Simulation summary

rutile TiO2 with 2 Al_Ti and 1 V_O per 8-f.u. cell, lowest arrangement found, (110) film strained 50% of the way to the lattice of RuO2, space group Cm, the ideal rutile cell's axes a ≤ b by r²SCAN+rVV10 (remark: this method missed its lab check; r2SCAN+rVV10 missed a lab check of how strain shifts anatase's soft mode; undoped rutile TiO2 comes out much too soft) → soft phonon frequency for polarization along a 271 cm⁻¹, soft TO mode frequency for E ∥ b 271 cm⁻¹, soft-mode frequency ωs in the c direction 122 cm⁻¹, fractional soft-mode contribution to ε_ion along a 0.24, fraction of the b-axis ionic permittivity due to the soft mode 0.24, ratio of the soft-mode dielectric strength to the ionic permittivity along c 0.67
SrTiO3 with the perovskite structure, (001) film clamped to the lattice of SrVO3, space group I4cm, pseudocubic axes a ≤ b by r²SCAN+rVV10 (remark: this method missed its lab check; the cell is polar, so this may be a frozen ferroelectric's response; r2SCAN+rVV10 missed a lab check of how strain shifts anatase's soft mode; omits the quantum motion that keeps real SrTiO3 non-polar) → soft phonon frequency for polarization along a 151 cm⁻¹, soft TO mode frequency for E ∥ b 151 cm⁻¹, soft-mode frequency ωs in the c direction 138 cm⁻¹, fractional soft-mode contribution to ε_ion along a 0.35, fraction of the b-axis ionic permittivity due to the soft mode 0.35, ratio of the soft-mode dielectric strength to the ionic permittivity along c 0.28
Ruddlesden-Popper-type Sr2TiO4, (001) film clamped to the lattice of LaNiO3, space group I4/mmm, the ideal Ruddlesden-Popper cell's axes a ≤ b by r²SCAN+rVV10 (remark: this method missed its lab check; r2SCAN+rVV10 missed a lab check of how strain shifts anatase's soft mode) → soft phonon frequency for polarization along a 177 cm⁻¹, soft TO mode frequency for E ∥ b 177 cm⁻¹, soft-mode frequency ωs in the c direction 219 cm⁻¹, fractional soft-mode contribution to ε_ion along a 0.39, fraction of the b-axis ionic permittivity due to the soft mode 0.39, ratio of the soft-mode dielectric strength to the ionic permittivity along c 0.33
Ruddlesden-Popper Ca3Hf2O7, stress-free, space group Cmc21, the ideal Ruddlesden-Popper cell's axes a ≤ b by LDA (remark: the same calculation in r2SCAN+rVV10 missed its lab check) → soft phonon frequency for polarization along a 172 cm⁻¹, soft TO mode frequency for E ∥ b 172 cm⁻¹, soft-mode frequency ωs in the c direction 182 cm⁻¹, fractional soft-mode contribution to ε_ion along a 0.12, fraction of the b-axis ionic permittivity due to the soft mode 0.12, ratio of the soft-mode dielectric strength to the ionic permittivity along c 0.33
BaSnO3 with the perovskite structure, (001) film at -2% biaxial strain, space group I4/mcm, pseudocubic axes a ≤ b by r²SCAN+rVV10 (remark: this method missed its lab check; r2SCAN+rVV10 missed a lab check of how strain shifts anatase's soft mode) → soft phonon frequency for polarization along a 144 cm⁻¹, soft TO mode frequency for E ∥ b 144 cm⁻¹, soft-mode frequency ωs in the c direction 145 cm⁻¹, fractional soft-mode contribution to ε_ion along a 0.27, fraction of the b-axis ionic permittivity due to the soft mode 0.27, ratio of the soft-mode dielectric strength to the ionic permittivity along c 0.23
anatase TiO2:B,H (1 B replacing Ti, 1 interstitial H, 8-formula-unit cell), lowest arrangement found, stress-free, space group P1, the ideal anatase cell's axes a ≤ b by LDA (remark: the same calculation in r2SCAN+rVV10 missed its lab check; the cell is polar, so this may be a frozen ferroelectric's response) → soft phonon frequency for polarization along a 151 cm⁻¹, soft TO mode frequency for E ∥ b 130 cm⁻¹, soft-mode frequency ωs in the c direction 370 cm⁻¹, fractional soft-mode contribution to ε_ion along a 0.10, fraction of the b-axis ionic permittivity due to the soft mode 0.13, ratio of the soft-mode dielectric strength to the ionic permittivity along c 0.13
rutile TiO2 with 2 Lu_Ti and 1 V_O per 16-f.u. cell, lowest arrangement found, stress-free, space group P1, the ideal rutile cell's axes a ≤ b by LDA (remark: the same calculation in r2SCAN+rVV10 missed its lab check; the rutile cell can't hold a distortion that may lower it; the cell is polar, so this may be a frozen ferroelectric's response; undoped rutile TiO2 comes out much too soft) → soft phonon frequency for polarization along a 192 cm⁻¹, soft TO mode frequency for E ∥ b 192 cm⁻¹, soft-mode frequency ωs in the c direction 47 cm⁻¹, fractional soft-mode contribution to ε_ion along a 0.12, fraction of the b-axis ionic permittivity due to the soft mode 0.12, ratio of the soft-mode dielectric strength to the ionic permittivity along c 0.66
Al-doped, O-deficient anatase TiO2 (2 Al_Ti + 1 V_O in 24 f.u.), lowest arrangement found, stress-free, space group P2/m, the ideal anatase cell's axes a ≤ b by LDA (remark: the same calculation in r2SCAN+rVV10 missed its lab check) → soft phonon frequency for polarization along a 262 cm⁻¹, soft TO mode frequency for E ∥ b 248 cm⁻¹, soft-mode frequency ωs in the c direction 350 cm⁻¹, fractional soft-mode contribution to ε_ion along a 0.16, fraction of the b-axis ionic permittivity due to the soft mode 0.34, ratio of the soft-mode dielectric strength to the ionic permittivity along c 0.36
(Y + Cl)-doped rutile TiO2 (8-f.u. cell, 1 Ti replaced with Y, 1 O replaced with Cl), lowest arrangement found, stress-free, space group Cm, the ideal rutile cell's axes a ≤ b by PBEsol (remark: the same calculation in r2SCAN+rVV10 missed its lab check; the cell is polar, so this may be a frozen ferroelectric's response; undoped rutile TiO2 comes out much too soft) → soft phonon frequency for polarization along a 58 cm⁻¹, soft TO mode frequency for E ∥ b 58 cm⁻¹, soft-mode frequency ωs in the c direction 152 cm⁻¹, fractional soft-mode contribution to ε_ion along a 0.56, fraction of the b-axis ionic permittivity due to the soft mode 0.51, ratio of the soft-mode dielectric strength to the ionic permittivity along c 0.13
perovskite (SrTiO3)_4 containing 1 substitutional Zr at Ti positions, (001) film clamped to the lattice of SrMoO3, space group P1, pseudocubic axes a ≤ b by PBEsol (remark: the same calculation in r2SCAN+rVV10 missed its lab check; for one orientation of the dopants; the cell is polar, so this may be a frozen ferroelectric's response; r2SCAN+rVV10 missed a lab check of how strain shifts anatase's soft mode; omits the quantum motion that keeps real SrTiO3 non-polar) → soft phonon frequency for polarization along a 89 cm⁻¹, soft TO mode frequency for E ∥ b 94 cm⁻¹, soft-mode frequency ωs in the c direction 151 cm⁻¹, fractional soft-mode contribution to ε_ion along a 0.11, fraction of the b-axis ionic permittivity due to the soft mode 0.11, ratio of the soft-mode dielectric strength to the ionic permittivity along c 0.14
rutile-phase TiO2 with 2 substitutional Te on the Ti sublattice per 8-formula-unit supercell, one quasi-random cell, stress-free, space group Cm, the ideal rutile cell's axes a ≤ b by PBEsol (remark: the same calculation in r2SCAN+rVV10 missed its lab check; the cell is polar, so this may be a frozen ferroelectric's response; undoped rutile TiO2 comes out much too soft) → soft phonon frequency for polarization along a 45 cm⁻¹, soft TO mode frequency for E ∥ b 45 cm⁻¹, soft-mode frequency ωs in the c direction 50 cm⁻¹, fractional soft-mode contribution to ε_ion along a 0.49, fraction of the b-axis ionic permittivity due to the soft mode 0.49, ratio of the soft-mode dielectric strength to the ionic permittivity along c 0.36
perovskite (SrTiO3)_4 containing 3 substitutional Ba at Sr positions, lowest arrangement found, stress-free, space group Pm, pseudocubic axes a ≤ b ≤ c by PBEsol (remark: the same calculation in r2SCAN+rVV10 missed its lab check; a lower form of the perovskite cell exists; the cell is polar, so this may be a frozen ferroelectric's response; omits the quantum motion that keeps real SrTiO3 non-polar) → soft phonon frequency for polarization along a 125 cm⁻¹, soft TO mode frequency for E ∥ b 156 cm⁻¹, soft-mode frequency ωs in the c direction 156 cm⁻¹, fractional soft-mode contribution to ε_ion along a 0.10, fraction of the b-axis ionic permittivity due to the soft mode 0.21, ratio of the soft-mode dielectric strength to the ionic permittivity along c 0.21
scandium- and chlorine-doped TiO2 anatase (1 Sc in place of titanium and 1 Cl in place of oxygen in 8 formula units), lowest arrangement found, stress-free, space group Cm, the ideal anatase cell's axes a ≤ b by LDA (remark: the same calculation in r2SCAN+rVV10 missed its lab check; functionals give different space groups; the cell is polar, so this may be a frozen ferroelectric's response) → soft phonon frequency for polarization along a 153 cm⁻¹, soft TO mode frequency for E ∥ b 44 cm⁻¹, soft-mode frequency ωs in the c direction 354 cm⁻¹, fractional soft-mode contribution to ε_ion along a 0.22, fraction of the b-axis ionic permittivity due to the soft mode 0.59, ratio of the soft-mode dielectric strength to the ionic permittivity along c 0.41
anatase TiO2 with 2 Ga for Ti and 1 W for Ti in 8 formula units, lowest arrangement found, stress-free, space group Cm, the ideal anatase cell's axes a ≤ b by r²SCAN+rVV10 (remark: this method missed its lab check) → soft phonon frequency for polarization along a 158 cm⁻¹, soft TO mode frequency for E ∥ b 143 cm⁻¹, soft-mode frequency ωs in the c direction 322 cm⁻¹, fractional soft-mode contribution to ε_ion along a 0.12, fraction of the b-axis ionic permittivity due to the soft mode 0.13, ratio of the soft-mode dielectric strength to the ionic permittivity along c 0.40
perovskite (SrTiO3)_8 containing 1 substitutional Si at Ti positions, stress-free, space group R-3, pseudocubic axes a ≤ b ≤ c by LDA (remark: the same calculation in r2SCAN+rVV10 missed its lab check; omits the quantum motion that keeps real SrTiO3 non-polar) → soft phonon frequency for polarization along a 90 cm⁻¹, soft TO mode frequency for E ∥ b 90 cm⁻¹, soft-mode frequency ωs in the c direction 90 cm⁻¹, fractional soft-mode contribution to ε_ion along a 0.29, fraction of the b-axis ionic permittivity due to the soft mode 0.29, ratio of the soft-mode dielectric strength to the ionic permittivity along c 0.29
a (110) superlattice of rutile TiO2 and SnO2, 2 and 2 cation planes in turn, stress-free, space group P-1, the ideal rutile cell's axes a ≤ b by r²SCAN+rVV10 (remark: this method missed its lab check; undoped rutile TiO2 comes out much too soft) → soft phonon frequency for polarization along a 234 cm⁻¹, soft TO mode frequency for E ∥ b 234 cm⁻¹, soft-mode frequency ωs in the c direction 64 cm⁻¹, fractional soft-mode contribution to ε_ion along a 0.30, fraction of the b-axis ionic permittivity due to the soft mode 0.40, ratio of the soft-mode dielectric strength to the ionic permittivity along c 0.25